First-principles data

Calculations on rhombohedral mercury(II) hexafluorosilicate (space group No. 148) with r2SCAN+rVV10 yield a bulk modulus B_0 of 43 GPa.
Calculations on orthorhombic GdFeB4 (gadolinium iron boride) (space group No. 55) with DFT-r2SCAN yield a cell volume per atom of 9.8 Å³ per atom.
With DFT-PBE, we obtain for orthorhombic Hg2GeO4 (space group No. 70) a formation energy per atom of -0.87 eV/atom.
Calculations on tetragonal zirconia (space group No. 137) with diffusion Monte Carlo on cohesion (with LDA's fixed nodes, against r2SCAN) yield a diffusion Monte Carlo correction to the cohesive energy of 0.23 eV/atom.
Calculations on Na4TiS4 (space group I-42m) with r2SCAN+rVV10 yield a formation energy per atom of -1.38 eV/atom.
Calculations on CsTlCl3 (space group Fm-3m) with r2SCAN+rVV10 yield a cell volume per atom of 33.8 Å³ per atom.
With r2SCAN+rVV10, we obtain for monoclinic Lu3NCl6 (space group No. 12) a formation energy per atom of -2.48 eV/atom.
With r2SCAN+rVV10, we obtain for cubic nickel(II) sulfide (space group No. 225) a formation energy per atom of -0.47 eV/atom. Experimentally, NiS (α) has a formation enthalpy of -82 kJ/mol.
Calculations on Er3Ni2Al2Si2 (space group Amm2) with DFT-r2SCAN yield a formation energy per atom of -0.68 eV/atom.
Calculations on tetragonal EuOs4Si4 (europium osmium silicide) (space group No. 139) with DFT-r2SCAN yield a cell volume per atom of 15.2 Å³ per atom.
Calculations on tetragonal ThUPdPt5 intermetallic (space group No. 123) with DFT-r2SCAN yield a cell volume per atom of 18.3 Å³ per atom.
With DFT-r2SCAN, we obtain for tetragonal AlNaSiO4 (space group No. 82) a total magnetic moment per atom of 0.00 μB/atom.
Calculations on Mn2Pd5Ge (space group P4/mmm) with DFT-PBE yield a formation energy per atom of -0.30 eV/atom.
With a fit to the RPA's screening (on r2SCAN's bands), we obtain for tetragonal Rb2KBiBr6 (rubidium potassium bismuth bromide) (space group No. 87) a screening parameter of 1.13 Å⁻¹.
Calculations on tetragonal TiTaIr6B (titanium tantalum iridium boride) (space group No. 129) with DFT-r2SCAN yield a shear modulus of 155 GPa and a tensile modulus of 400 GPa.
Calculations on tetragonal CoGa4 intermetallic (space group No. 139) with DFT-r2SCAN yield a cell volume per atom of 16.7 Å³ per atom.